First-principles data

r²SCAN gives LaYInGa (P4mm) an electric field gradient V_zz at In of -0.86 ×10²¹ V/m², an EFG asymmetry parameter η at the In site of 0.00, a magnitude of C_Q(In) of 16.1 MHz, a highest NQR transition frequency for In of 2.69 MHz, an electric field gradient V_zz at Ga of 0.11 ×10²¹ V/m² and an EFG asymmetry parameter η at the Ga site of 0.00.
r²SCAN gives BaLa₄Au₅ (P4/mmm) (remark: metallic, and in good metals electrons carry most of the heat) a bulk/shear modulus ratio of 3.20, a longitudinal sound velocity of 2.98 km s⁻¹, a transverse acoustic velocity of 1.40 km s⁻¹, a mean sound velocity v_m of 1.57 km s⁻¹, a Debye temperature of 155 K and a lower limit of lattice thermal conductivity of 0.35 W m⁻¹ K⁻¹.
r2SCAN+U gives PbLaFe2O6 (Imm2) an average Bader volume per Pb atom of 18.0 Å^3, an average Bader volume per La atom of 17.6 Å^3, an average Bader volume per Fe atom of 7.0 Å^3 and an average Bader volume per O atom of 11.7 Å^3.
r²SCAN gives Mg₂NiIr₃Sn₄ (P4̄m2) a L* value of 81, a CIELAB a* of -1, a b* of 8 and a C* value in CIELAB color space of 8.
r²SCAN gives Sc₃Pd₂Au₂ (C2/m) a calculated band gap in the presence of spin-orbit coupling of 0.00 eV.
r²SCAN predicts that Sr₂MgNi₃Sn₄ (P4̄m2) has a 11 component of the elastic stiffness tensor in Voigt notation of 121 GPa, a 12 component of the elastic stiffness tensor in Voigt notation of 32.2 GPa, a 13 component of the elastic stiffness tensor in Voigt notation of 55.3 GPa, a 33 component of the elastic stiffness tensor in Voigt notation of 104 GPa, a 44 component of the elastic stiffness tensor in Voigt notation of 34.2 GPa and a 66 component of the elastic stiffness tensor in Voigt notation of 30.4 GPa.
r2SCAN+rVV10 predicts that tin selenohypodiphosphate (P2₁/c) has a shear modulus μ of 14.7 GPa, a Young's modulus of 37.0 GPa, a Poisson's ratio σ of 0.26, a calculated density of 4.97 g/cm3, a bulk modulus of elasticity of 24.9 GPa and an A_U of 1.5. Measurements on it find a density of 5.056 g/cm³ (single crystal, calculated from X-ray cell).
r2SCAN+rVV10 predicts that TiSn(PO₄)₂ (P2₁/m) has a 44 component of the elastic stiffness tensor in Voigt notation of 43.9 GPa, a 55 component of the elastic stiffness tensor in Voigt notation of 36.2 GPa, a 66 component of the elastic stiffness tensor in Voigt notation of 12.5 GPa, a 15 component of the elastic stiffness tensor in Voigt notation of 20.3 GPa, a 25 component of the elastic stiffness tensor in Voigt notation of 23.6 GPa and a 35 component of the elastic stiffness tensor in Voigt notation of 20.8 GPa.